First-principles data

formula; space group; theory; calculated E_gap [eV]
Cd3O2(SO4); P-1; HSE06; 3.16